DFT results

compound; space group; system; theory; remark; result
ZrC; Fm-3m; Ti migration by the interstitial mechanism; optB86b-vdW on r2SCAN geometries; not checked against measurements; "3D migration barrier 1.62 eV; transition-state solution energy of Ti, highest saddle, vs. elemental bulk Ti 7.77 eV"
Sn-decorated Σ3(112)/[1-10] STGB in fcc-Ir; -; Ir-site substitution, solute areal density 2.76 nm⁻²; PBEsol+SOC + Landauer transport; "the same calculation in r2SCAN missed its lab check on pure metals' clean boundaries; may not be converged"; "solute contribution to the specific grain boundary resistance 0.135 fΩ m²; specific resistance 0.737 fΩ m²; average electron reflection coefficient 58.4 %; area-normalized Landauer conductance 0.7919 ×10¹⁵ S/m²"
initially bare anatase TiO2(001) surface at an adsorbed HCl coverage of 7.0 nm⁻²; -; 1.28 nm² slab cell; r2SCAN+rVV10; "a rebuilt layer, which a real surface needn't reach; the starting surface has a lower form"; broken back-bond count per simulation cell 3
ScAl7N8; Cm; Cd on Sc's site, an ordered alloy; HSE06; this charge state isn't settled; "d_min(Cd–N), q = +2 2.14 Å; displacement of Cd from the lattice site in charge state +2 0.02 Å; d_min(Cd–N), q = +1 2.07 Å; displacement of Cd from the lattice site in charge state +1 0.09 Å; d_min(Cd–N), q = 0 2.11 Å; displacement of Cd from the lattice site in charge state 0 0.11 Å"
AlH2(CH3)(ads) → AlH2(ads) + CH3(ads) on mixed-terminated (Al/Ru) RuAl(110); -; -; harmonic transition-state theory on r2SCAN+rVV10//rev-vdW-DF2; "the same calculation in rev-vdW-DF2 missed its lab check on barriers; the barrier may be far too high, as the path may not begin at the reactant's lowest pose; no saddle, as the path falls straight to the products; the slab's lower magnetic state isn't used"; "base-10 logarithm of the per-site reverse rate constant in s⁻¹ at 300 °C and unit coverages 8.5; log10 γ at 300 °C, γ = reaction probability per gas-surface collision 0.0"
a Ge dangling bond (backed by two Si and one Ge) near the interface of SiO2 on relaxed Si0.5Ge0.5(001); -; 0.9 Å into the Si0.5Ge0.5 from interface 1, total charge 0, reaction: Ge-H + H′2 → Ge-H′ + HH′; r2SCAN+rVV10; "one path at one site in one model; the same calculation in HSE06 missed its lab check"; reaction energy ΔE_r (E_FS − E_IS) 0.00 eV
Ru(0001)-(2×2) with 0.25 ML of O in hcp sites; -; Si atom (bonded to 3 O and C) of intact adsorbed (3-aminopropyl)triethoxysilane, 0.57 nm⁻² coverage; PBEsol ΔSCF on r2SCAN+rVV10 geometries; its lab check passed, but had no case like this; BE(Si 2p3/2) relative to the Fermi edge with single-line experimental calibration 102.20 eV
cubic rocksalt (B1) GaN with magnesium and germanium substituting 16.7% and 16.7% of the cations, respectively; -; relaxed lattice parameters and positions (zero stress), one Ga32Mg8Ge8N48 SQS, no configurational averaging; PBEsol; the same calculation in HSE06 missed its lab check; calculated E_gap (counting any defect levels) 0.85 eV
monoclinic (P21/c) HfO2 with Er on 6.25% of the cation sites and compensating vacancies on 1.56% of the O sites; -; clamped to the polar phase's (111) plane at -2% biaxial strain, in its own lowest orientation, one quasi-random Hf30Er2O63 cell; PBEsol; "not checked against measurements; the monoclinic phase is strongly distorted"; energy above the polar Pca2_1 film -2.3 meV per formula unit
amorphous In-Zn mixed oxide with a molar In-to-Zn ratio of 1:3; -; "Zn atom (bonded to 4 O; 2.76 Å from the defect) at an O vacancy holding one H (charge -1; as H on metal; the missing O was bonded to 2 In and 2 Zn; nearest metals Zn at 1.9 Å, In at 1.9 Å, Zn at 2.1 Å, In at 2.4 Å and Zn at 2.7 Å)"; HSE06 on r2SCAN geometries; "such values missed their lab check; a learned potential made the glass; it may ionize in a larger cell; metals trap two of the electrons, and in HSE06 such forms are almost never as stable as charge +1"; ⁶⁷Zn quadrupolar coupling constant C_Q 7.3 MHz
amorphous Ga-Zn mixed oxide with a molar Ga-to-Zn ratio of 1:1; -; O atom (bonded to 1 Ga and 2 Zn at 1.84 to 1.96 Å) (the lower in coupling of 2 such), quenched sample no. 5, free of defects; r2SCAN with semicore states; "such values missed their lab check; a learned potential made the glass"; C_Q(¹⁷O) 4.92 MHz
SiCl4* → SiCl3* + Cl* on a CoSi(100) slab (Co/Si-terminated) with a preadsorbed EtCp coverage of 1.9 nm⁻²; -; slab cell with a surface area of 1.56 nm²; rev-vdW-DF2; "this method missed its lab check on clean surfaces' barriers; DFT didn't follow the whole path"; E_TS − E_IS, with the adsorbed reactant as initial state 0.41 eV